crystal & space group & system & method & remark & result & observed \\
\hline
RuCo2PtSi4 & R-3m & - & PBEsol & - & electronic density of states near the Fermi level (within about 0.2 eV) 0.476 states/eV per atom & - \\
Mg$_{2}$CdPb & F$\bar{4}$3m & - & LAK & - & electronic density of states near the Fermi level (within about 0.2 eV) 0.356 states/eV per atom & - \\
LiTi3S6 & P-3m1 & +3% biaxial strain in the (0001) plane, other dimensions held & PBE+D3(BJ) & - & electronic density of states near the Fermi level (within about 0.2 eV) 0.453 states/eV per atom; energy relative to the unstrained structure 16.89 meV atom⁻¹; average in-plane stress (tensile positive) 5.006 GPa & - \\
Sr$_{2}$CdAlBi$_{4}$ & I$\bar{4}$m2 & with the lattice vectors of Sr$_{2}$CdInBi$_{4}$ & PBE & - & electronic density of states near the Fermi level (within about 0.2 eV) 0.270 states/eV per atom & - \\
SiSn & Cm & - & r²SCAN & doubtful & electronic density of states near the Fermi level (within about 0.2 eV) 0.035 states/eV per atom & - \\
alpha-W & - & - & PBEsol & - & electronic density of states near the Fermi level (within about 0.2 eV) 0.452 states/eV per atom; average band velocity magnitude at E$_{F}$ 8.082 10⁵ m/s; G$_{Hill}$ 158.5 GPa; VRH Young's modulus 408.7 GPa; elastic stiffness constant C$_{11}$ 548.0 GPa; elastic stiffness constant C$_{12}$ 211.5 GPa & shear modulus 148 GPa (approximate, sample dependent), Young's modulus 405 GPa (wire), C11 501 GPa (bcc, single crystal, 298 K), C12 199 GPa (single crystal, 298 K) \\
InAs & P6$_{3}$/mmc & - & r²SCAN & - & electronic density of states near the Fermi level (within about 0.2 eV) 0.353 states/eV per atom; average band velocity magnitude at E$_{F}$ 7.304 10⁵ m/s; ΔE relative to the WZ phase 281.8 meV atom⁻¹ & - \\
NbZrTiO$_{6}$ & P3m1 & - & MS2 & - & electronic density of states near the Fermi level (within about 0.2 eV) 0.438 states/eV per atom; spin polarisation near the Fermi level 100 %; maximum site-projected spin moment 0.622 μB & - \\
NiFe & Cm & (001) biaxial strain, ε = +1% & PBE & - & electronic density of states near the Fermi level (within about 0.2 eV) 0.785 states/eV per atom; spin polarisation near the Fermi level -57.53 %; maximum site-projected spin moment 2.713 μB; energy relative to the unstrained structure 1.558 meV atom⁻¹; average in-plane stress (tensile positive) 2.290 GPa & unstrained Fe0.5Ni0.5 (alloy, Fm-3m): ordered moment 2.54 μB (single crystal, for Fe, 300 K, disordered, neutron scattering) \\
HfZrSi2 & P21/m & +0.5% biaxial strain in the (001) plane & WC & - & electronic density of states near the Fermi level (within about 0.2 eV) 0.236 states/eV per atom; energy relative to the unstrained structure 0.764 meV atom⁻¹; average in-plane stress (tensile positive) 1.430 GPa & - \\
B2 CoFe & - & P = 1.5 GPa & r2SCAN+rVV10 & - & electronic density of states near the Fermi level (within about 0.2 eV) 0.355 states/eV per atom; average band velocity magnitude at E$_{F}$ 6.476 10⁵ m/s; spin polarisation near the Fermi level -28.01 %; maximum site-projected spin moment 3.020 μB & CoFe (Pm-3m) at ambient pressure: ordered moment 2.8 μB (for Fe, ordered alloy, approximate, neutron diffraction and magnetization) \\
In4N3Sb & Pmm2 & on the lattice of In4N3As & PBEsol & doubtful & electronic density of states near the Fermi level (within about 0.2 eV) 0.167 states/eV per atom & - \\
MgGeNBi & P3m1 & - & PBEsol & - & electronic density of states near the Fermi level (within about 0.2 eV) 0.225 states/eV per atom; average band velocity magnitude at E$_{F}$ 5.035 10⁵ m/s; elastic stiffness constant C$_{11}$ 64.15 GPa; elastic stiffness constant C$_{12}$ 14.05 GPa; elastic stiffness constant C$_{13}$ 35.44 GPa; elastic stiffness constant C$_{33}$ 65.30 GPa & - \\
delta2-MoN & - & - & revTPSS & - & electronic density of states near the Fermi level (within about 0.2 eV) 0.459 states/eV per atom; average band velocity magnitude at E$_{F}$ 7.058 10⁵ m/s & - \\
In3GaAsBi3 & Pmm2 & on the lattice of In3GaAsSb3 & PBEsol & doubtful & electronic density of states near the Fermi level (within about 0.2 eV) 0.102 states/eV per atom & - \\
Zr$_{2}$TiSSe$_{5}$ & Cm & P = 1 GPa & LDA & - & electronic density of states near the Fermi level (within about 0.2 eV) 0.180 states/eV per atom & - \\